DFT results

rev-vdW-DF2 predicts that SiH adsorbed on Mo(110) has a d(Si_ads–Mo_surf), shortest of 2.46 Å and a silicon–hydrogen bond length in the adsorbate of 1.50 Å.
rev-vdW-DF2 gives SiH2SiH2 adsorbate on Mo3Si(110), Si-terminated a d(Si_ads–Mo_surf), shortest of 2.50 Å, a shortest bond from adsorbate Si to surface Si of 2.52 Å, a d(H_ads–Mo_surf), shortest of 1.79 Å, a longest Si-H bond length in the adsorbate of 1.78 Å and an intramolecular Si–Si bond length of the adsorbed species of 2.50 Å.
rev-vdW-DF2 predicts that SiH3OH adsorbate on Mo5Si3(110), Si-terminated has a d(Si_ads–Mo_surf), shortest of 2.55 Å, a d(H_ads–Mo_surf), shortest of 1.78 Å, an oxygen–hydrogen bond length in the adsorbate of 0.97 Å, an oxygen–silicon bond length in the adsorbate of 1.66 Å and a longest Si-H bond length in the adsorbate of 1.73 Å.